First-principles data

At the PBEsol level, In2Ca6O [Fm-3m, cubic] shows a ΔHf of -0.92 eV atom⁻¹.
According to r2SCAN, AuLiH2S2 [Pm, monoclinic] has a density of 4.560 g/cm^3, an average nearest-neighbor distance of 1.704 Å, a unit-cell edge length a of 4.782 Å, a cell parameter along the b axis of 4.217 Å, a lattice parameter c of 4.887 Å and a β angle of the conventional unit cell of 93.76 deg.
At the r2SCAN level, Ga3Zr2 [Cmcm, orthorhombic] shows a N(E) within ~0.2 eV of EF of 0.422 states/eV per atom, an isotropic shear modulus μ (Hill approximation) of 73.88 GPa, an aggregate Young's modulus Y (VRH) of 183.4 GPa, a Poisson's ratio (Voigt–Reuss–Hill average) of 0.241, a polycrystalline longitudinal sound velocity of 5.532 km s⁻¹ and a transverse elastic wave velocity in the polycrystal of 3.229 km s⁻¹.
At the PBEsol level, Cs3SF [Pm-3m, cubic] (lattice fixed to that of Rb3SF) shows a strong-absorption edge at α = 10 × 10⁴ cm⁻¹ of 2.942 eV, a R(589 nm) of 15.71 %, a n(589 nm) of 2.313, a k at 589 nm of 0.000, a n(193 nm) of 1.687 and a k at 193 nm of 0.504.